First-principles data

| crystal | symmetry | system | method | remark | result |
|---|---|---|---|---|---|
| antipolar orthorhombic (Pbca) ZrO2 with Be on 3.12% of the cation sites and compensating vacancies on 1.56% of the O sites | - | clamped to the polar phase's (001) plane at +2% biaxial strain, in its own lowest orientation, one quasi-random Zr31BeO63 cell | PBEsol | not checked against measurements | calculated band gap (counting any defect levels) 3.67 eV |
| amorphous TiSi2O6 network | - | one CO2 molecule, at one cell's bottleneck, in a ring of 3 Ti, 5 Si and 8 O atoms, centred 2.22 Å from the nearest atom of the undisturbed glass, closest contact O to O 2.50 Å | r²SCAN+rVV10 | a learned potential made the glass; bonds of the glass change; for the intact gas, which may also react with the glass; counted from a lower form of the glass | length of the hop over the barrier 4.7 Å; largest net move of an atom of the glass in the hop over the barrier 0.6 Å; barrier of that single hop from its shallower side (at coarser settings) 0.53 eV; barrier of that single hop from its deeper side (at coarser settings) 1.52 eV |
| one Sc atom on a free-standing 1H-MoSe2 sheet with a MoSe3 vacancy complex cut from the top side, three Se neighbours of the missing Mo being absent | - | - | RPBE on r²SCAN+rVV10 geometries | the same calculation in r2SCAN+rVV10 missed its lab check | binding energy (at its deepest site, against the free atom, positive if bound) 5.60 eV; energy relative to an adatom on the pristine sheet (at its deepest site) -4.30 eV |
| α-cristobalite SiO2(101) with 4.9 single silanols per nm² | - | reaction O-SiCl3* + N2H4 → O-SiCl2(NHNH2)* + HCl (co-reactant's ligand exchange; following O-H* + SiCl4 → O-SiCl3* + HCl; the grafted Si is bonded to one O of the surface), 1.63 nm² cell | r²SCAN+rVV10 | not checked against measurements | adsorption energy before reaction (negative if bound) -1.01 eV; reaction energy (from the separated reactants to the separated products) 0.01 eV; reaction energy (from the separated reactants to the separated products, at the best site found) -0.19 eV; reaction energy (from the separated reactants to the adsorbed products, before desorption) -0.45 eV; desorption energy of the gaseous product 0.46 eV |
| a-In-Zn-O (cation ratio In:Zn = 2:1) | - | In atom (bonded to 5 O; 3.55 Å from the defect) at interstitial H (charge +1; as a hydroxyl; nearest metals Zn at 2.4 Å, In at 2.8 Å, In at 2.8 Å, In at 2.9 Å and In at 3.2 Å) | r2SCAN | such values missed their lab check, which had only other elements; a learned potential made the glass | quadrupole coupling C_Q of ¹¹⁵In 112 MHz; field-gradient asymmetry η 0.39 |
| M-phase (P21/c) Hf0.5Zr0.5O2 (001) film with 6 layers of metal ions and vacuum on both sides | - | Hf and Zr in alternate planes, 2×1 cell, bare, doped with 1 Ti for Hf per 53 Å² cell, dopants in the second cation layer at the face with the lower vacuum level before doping | PBEsol on r²SCAN+rVV10 geometries | not checked against measurements | solution energy (taking up rutile TiO2 and giving off monoclinic HfO2) 0.143 eV per Ti; change on doping in the vacuum-level step (face with the higher vacuum level before doping minus face with the lower vacuum level before doping) 0.02 eV |
| amorphous La2Si2O7 | - | one He atom, at one cell's bottleneck, in a ring of 3 La, 1 Si and 4 O atoms, centred 1.87 Å from the nearest atom of the undisturbed glass, closest contact He to O 2.09 Å, at the transition state | r²SCAN+rVV10 | a learned potential made the glass | harmonic wavenumber of the guest with the glass held still (highest mode) 680 cm-1; harmonic wavenumber of the guest with the glass held still (2nd highest mode) 570 cm-1 |
| adsorbed 4-atom Au cluster on hydroxylated monoclinic-phase HfO2(-111) carrying 2.3 terminal and 2.3 bridging OH per nm² | - | adsorption only, no surface reaction | HSE06+D3(BJ)//r²SCAN+rVV10 | the same calculation in r2SCAN+rVV10 missed its lab check | energy of the heaped or upright form less the flat-lying form 0.49 eV |
| the reaction SiH2I2* → SiH2I* + I* on Si-terminated TaSi2(10-12) precovered with 6.5 I per nm² | - | 1.53 nm² cell | harmonic transition-state theory on optB88-vdW//rev-vdW-DF2 | the same calculation in rev-vdW-DF2 missed its lab check on clean surfaces' barriers; the surface itself rearranges; the layer rearranges into a higher form than its reference, and a lower one may exist; the barrier may be far too high, as the path may not begin at the reactant's lowest pose; the search may have missed a lower arrangement of the layer | log10 of the backward rate constant in s⁻¹ (300 °C, per site at unit coverages) 5.9 |
| gas-phase ligand exchange between HfH2(CH3O)2 and SiH4 to form HfH3(CH3O) and SiH3OCH3 | - | - | transition-state theory with Eckart tunneling on CCSD(T)//ωB97X-D3(BJ) | not checked against measurements; its basis overbinds saddles with such heavy atoms, so the barrier is probably too low | log10 of the rate constant in cm³ molecule⁻¹ s⁻¹ (100 °C, high-pressure limit) -27.0; log10 of the rate constant in cm³ molecule⁻¹ s⁻¹ (200 °C, high-pressure limit) -23.1; log10 of the rate constant in cm³ molecule⁻¹ s⁻¹ (300 °C, high-pressure limit) -20.7; log10 of the rate constant in cm³ molecule⁻¹ s⁻¹ (400 °C, high-pressure limit) -19.2 |
| hydroxyl-covered α-Al2O3(0001) surface bearing 15.3 bridging OH groups nm⁻² | - | reaction O-H* + SiH2Cl2 → O-SiH2Cl* + HCl (first ligand exchange), 1.37 nm² supercell | rev-vdW-DF2//r²SCAN+rVV10 | r2SCAN+rVV10 missed its lab check on barriers; the path ends above the lowest product, and the step's own rise may be far lower | overall barrier (largest rise from any state to a later one, desorption included) 0.62 eV |
| aqueous-phase oxidative attack of H2O2 on the Ge–Ge bond of a GeH2(GeH3)-GeH3 cluster representing germanium | - | 1 additional explicit water molecule(s), etchant 1 mol/L, single-step oxidation | ωB97M-V/SMD//B3LYP-D4 | this method missed its lab check; ωB97M-V's barriers for Ge and SiGe are far above those from measured etch rates | gas-phase electronic part of the Gibbs energy barrier at 25 °C 141.2 kJ/mol; continuum solvation part of the Gibbs energy barrier at 25 °C -8.5 kJ/mol; zero-point part of the Gibbs energy barrier at 25 °C 1.1 kJ/mol; thermal enthalpy part of the Gibbs energy barrier at 25 °C 0.1 kJ/mol; entropic (-TΔS) part of the Gibbs energy barrier at 25 °C 47.6 kJ/mol |
| breaking of the Mo-O bond in a cluster model of MoO3, MoO2(OH)-OMoO2OH, on reaction with H3PO4 in the aqueous phase | - | no further explicit waters, etchant at 1 mol/L, an alternative to the lowest path found, a path on which the metal first binds the new group | PBE0-D3(BJ)/SMD//B3LYP-D4 | this method missed its lab check; the metal has fewer neighbors than in many solids, so may react far more easily than its film; the metal may hold too few waters; ωB97M-V's barriers on metals are below measured ones; forms with a further bridge, which can be much lower, were left out | Gibbs energy barrier at 25 °C (largest rise from the reactants or any minimum reached first) 33.6 kJ/mol |
| CH2C(CH2)N* → CH2CN* + CH2* on Al-terminated NiAl(100) | - | - | rev-vdW-DF2 | - | C-C distance in the transition state (breaking bond) 2.32 Å; magnitude of the transition state's imaginary frequency (rigid slab) 346 cm-1; net Bader charge on the adsorbate in the transition state -2.54 e; zero-point correction to the forward barrier -0.15 eV |
| normal spinel MgAl2O4 | - | tantalum substituting for magnesium | HSE06 | - | zero phonon line (hole capture at charge +2) 3.79 eV; relaxation energy (hole capture at charge +2) 1.36 eV; mean phonon energy (hole capture at charge +2) 94 meV; lower bound on the Huang Rhys factor (hole capture at charge +2) 14.5; classical barrier to nonradiative capture (hole capture at charge +2) 1.09 eV; emission peak if radiative (hole capture at charge +2) 2.43 eV |
| wurtzite AlN | P63mc | B on Al's site next to Sc on Al's site, charge +1, spin 1/2, about Cs symmetry, nucleus: Sc with 4 N at 2.03 to 2.12 Å, part of the defect, 3.01 Å from the atom with the most spin | DD-PBE0 on HSE06 geometries | - | net spin on the atom (in its Voronoi cell) -0.001 electrons |
| zinc-blende AlAs | F-43m | Be on Al's site next to Be on Al's site, in its lowest form at each charge | HSEsol | not checked against measurements | relaxation volume (charge -1, Fermi level at the valence band top) -21.2 Å³; relaxation volume (charge -1, Fermi level at the conduction band bottom) -18.0 Å³; slope of the formation energy with tensile biaxial strain in the (001) plane (charge -1, Fermi level at the valence band top, minimum over orientations) 97 meV/%; slope of the formation energy with tensile biaxial strain in the (001) plane (charge -1, Fermi level at the valence band top, maximum over orientations) 122 meV/%; slope of the formation energy with tensile strain under uniaxial stress along [110] (charge -1, Fermi level at the valence band top, minimum over orientations) 32 meV/%; slope of the formation energy with tensile strain under uniaxial stress along [110] (charge -1, Fermi level at the valence band top, maximum over orientations) 85 meV/% |
| amorphous In-Ga-Zn oxide (In:Ga:Zn = 1:1:4) | - | Zn atom (bonded to 4 O; 2.50 Å from the defect) at interstitial H (charge -1; as a hydroxyl; nearest metals Zn at 2.5 Å, Zn at 2.5 Å, Zn at 2.5 Å, Zn at 2.8 Å and Ga at 3.2 Å) | HSE06 on r²SCAN geometries | such values missed their lab check; a learned potential made the glass; it may ionize in a larger cell; metals trap two of the electrons, and in HSE06 such forms are almost never as stable as charge +1; the sign means little, as η is near 1 | quadrupole coupling C_Q of ⁶⁷Zn -15.9 MHz |
| hydroxylated anatase TiO2(001) slab with 4.7 terminally bound OH per nm² of surface | - | O atom (bonded to C and Si; accepting an H bond from O) of intact adsorbed Si(nPr)(OMe)3, adsorbed at a surface density of 0.78 × 10¹⁴ per cm² | HSE06 ΔSCF on r²SCAN+rVV10 geometries | its lab check passed, but had no case like this; the real surface's full reconstruction is left out | core-level O 1s binding energy (from the vacuum level of the adsorbate-free surface, calibrated to one measured line) 537.63 eV; core-level O 1s binding-energy shift (relative to the substrate's own line) 1.88 eV |
| amorphous multicomponent oxide with In, Ga and Zn cations in a mole ratio of 5:1:3 | - | Ga atom (bonded to 4 O at 1.81 to 1.89 Å) (the lower in coupling of 2 such), defect-free quenched configuration #5 | r2SCAN | such values missed their lab check; a learned potential made the glass | quadrupole coupling C_Q of ⁷¹Ga -13.2 MHz; field-gradient asymmetry η 0.80 |
| the reaction Cu(acac)2* → Cu(acac)* + acac* on Al-terminated θ-CuAl2(001) precovered with 2.7 C2H5 per nm² | - | 1.83 nm² cell, acac: acetylacetonate | RPBE//rev-vdW-DF2 | the surface itself rearranges; it may split as it lands; the saddle has no imaginary mode on a rigid slab; an earlier saddle may be higher | activation barrier from the adsorbed reactant 0.24 eV |
| wurtzite-type GaN with magnesium substituted on 8.33% and silicon on 8.33% of the cation sites | - | (0001) film, equibiaxial strain -2%, one SQS realization (Ga40Mg4Si4N48), lowest unconstrained path found for polarization switching in 48 f.u. | r²SCAN+rVV10 | not checked against measurements | switching barrier 114.5 meV per formula unit |
| otherwise adsorbate-free Ge(001)-(2×1) | - | reaction SiHCl2* → SiCl2* + H* (decomposition of an adsorbed fragment; the group's H moves to a surface Ge atom that is two bonds from its site, and its Si atom bonds to a surface Ge atom that is two bonds from its site) at the two atoms of one dimer (Ge-SiHCl2 and Ge-H), 2.56 nm² supercell | HSE06-D3(BJ)//r²SCAN+rVV10 | not checked against measurements; a state with two lone dangling bonds may have a lower, spin-polarized form | reaction energy 0.11 eV |
| clean β-Ga2O3(010) | - | ordered monolayer of the amine C4H11N (R-NH2 → RNH2*, R = butyl), coverage 2.91 molecules nm⁻², 2 per surface cell | rev-vdW-DF2 | this kind of calculation missed its lab check; such changes were mostly too negative; includes a rearrangement of the surface | change in work function on coating (the step in the vacuum level, with no band bending) -1.73 eV |
| atomic C on the Si/Ti-terminated C54-TiSi2(131) surface | - | axes a < b < c, 1.4 C atoms/nm², most stable site | rev-vdW-DF2 | - | height of C above the clean surface's top atoms 0.27 Å; distance from C to the nearest Si 1.81 Å; distance from C to the nearest Ti 2.15 Å; Bader charge of C -2.14 e |
| tetragonal (P42/nmc) HfO2 with Al on 12.5% of the cation sites and compensating vacancies on 3.12% of the O sites | - | clamped to the polar phase's (111) plane at +2% biaxial strain, in its own lowest orientation, one quasi-random Hf28Al4O62 cell | r²SCAN+rVV10 | this method missed its lab check; the monoclinic phase is strongly distorted; the tetragonal cell is distorted, and is tetragonal only on average | energy relative to the monoclinic film -55.7 meV per formula unit |
| the aqueous cleavage of the Si-O bond of Si(OH)3-OSn(OH)3 (a cluster model of a silicate of Sn) by water (helped by H3PO4) | - | 3 further explicit waters, etchant at 1 mol/L, an alternative to the lowest path found, associative path | ωB97M-V/SMD//B3LYP-D4 | this method missed its lab check; the metal has fewer neighbors than in many solids, so may react far more easily than its film; the metal may hold too few waters; forms with a further bridge, which can be much lower, were left out | Gibbs energy barrier at 25 °C (largest rise from the reactants or any minimum reached first) 69.1 kJ/mol |
| In dangling bond (backed by two P and one O) with Ge in place of the In near the interface of Al2O3 on In-terminated InP(001) | - | 0.4 Å into InP from interface 1 (cation-terminated top (001) face of InP, in contact with Al2O3) | HISS | one site in one model; includes a wider rearrangement of the stack; a hybrid's energy for a metal is a doubtful reference; not checked against measurements | passivation reaction energy (negative if exothermic) exchanging atoms with Ge and tetragonal In (Fermi level at mid-gap of InP) 1.01 eV |
| additional H atom in a-W36Si14N50 | - | single model, transition state limiting the easiest long-range path, neighbours W (1.68 Å), N (1.89 Å), N (2.15 Å), ZPE not included | PBEsol on rescaled r²SCAN geometries | not checked against measurements; for H in metallic glasses such barriers are mostly above the measured ones; a learned potential made the glass | activation energy of permeation (per atom, from H2 gas) 0.98 eV |
| orthorhombic (Pca2_1) Hf0.5Zr0.5O2(001) ferroelectric capacitor with Ta-terminated TaC(111) electrodes at zero bias | - | 8 cation planes thick, ordered alloy, rock-salt TaC strained to fit the film, abrupt single-domain model, polarization counted from cubic fluorite, polarized from bottom to top, with one O moved from the film's outermost layer into the electrode at the bottom interface, one per 79 Å², neutral cell | RPBE on r²SCAN+rVV10 geometries | the same calculation in r2SCAN+rVV10 missed its lab check | energy to move that O into the electrode 6.94 eV |
| single Zr adatom at a close-packed step of fcc Co(100) | - | - | transition-state theory on r²SCAN+rVV10 with RPBE's prefactor | this method missed its lab check on barriers; the prefactor is assumed, and may be tenfold off | rate per path of descending the step by exchange (25 °C) 15000 s⁻¹; rate per path of descending the step by exchange (100 °C) 600000 s⁻¹; rate per path of descending the step by exchange (250 °C) 4.1e+07 s⁻¹; rate per path of descending the step by exchange (400 °C) 4.3e+08 s⁻¹ |
| reaction Co(iPr-dad)* → Co(CH3CH(CH3)NCHCNCH(CH3)CH3)* + H* on Co/Si-terminated CoSi2(110) | - | iPr-dad: 1,4-diisopropyl-1,4-diazabutadiene | rev-vdW-DF2 | this method puts whole depositions too far uphill | reaction energy (each species adsorbed separately) 0.25 eV |